First-principles data

crystal & space group & system & method & remark & surface energy per unit area [J m-2] \\
\hline
MnFeNi$_2$ & R3m & (11-20) facet, t$_{film}$ = 7.3 Å & HSE06 hybrid DFT & doubtful: it includes the strain energy of another functional's geometry & 0.94 \\
InGaAl3As5 & Cm & (010) surface, 4.1 Å film & r2SCAN meta-GGA & - & 0.61 \\